crystal; functional; remark; result
substitutional defect Sb_W in an unsupported 2H-WS2 sheet one monolayer thick; r2SCAN+rVV10; not checked against measurements; formation energy when neutral (from solid Sb and bcc W) 5.90 eV
(Cr_MoV_Te) pair in suspended monolayer 2H-MoTe2; HSE; "a hybrid suits the metal reservoir poorly; a lower bound, as the guest's own compounds aren't counted; not checked against measurements"; "formation energy when neutral (Mo-rich, with Cr from bcc Cr) 2.24 eV; formation energy when neutral (Te-rich, with Cr from bcc Cr) 1.74 eV"
substitutional defect Cu_S in an unsupported 2H-MoS2 sheet one monolayer thick; r2SCAN+rVV10; "a lower bound, as the guest's own compounds aren't counted; not checked against measurements"; "formation energy when neutral (Mo-rich, with Cu from fcc Cu) 2.41 eV; formation energy when neutral (S-rich, with Cu from fcc Cu) 3.80 eV"
substitutional defect (SH)_N in an unsupported h-BN monolayer; r2SCAN+rVV10; "a lower bound, as the guest's own compounds aren't counted; not checked against measurements"; "formation energy when neutral (B-rich, with S from α-S and H from H2 gas) 0.66 eV; formation energy when neutral (N-rich, with S from α-S and H from H2 gas) 3.35 eV"
substitutional defect Ru_Se in an unsupported 2H-WSe2 sheet one monolayer thick; HSE; "a hybrid suits the metal reservoir poorly; a lower bound, as the guest's own compounds aren't counted; not checked against measurements"; "formation energy when neutral (W-rich, with Ru from hcp Ru) 3.14 eV; formation energy when neutral (Se-rich, with Ru from hcp Ru) 4.11 eV"
cross-layer V_Se–Mo_Se complex in freestanding single-layer 2H-MoSe2; HSE; not checked against measurements; "formation energy when neutral (from bcc Mo and solid Se) 7.47 eV; formation energy when neutral (Mo-rich) 5.16 eV; formation energy when neutral (Se-rich) 9.78 eV"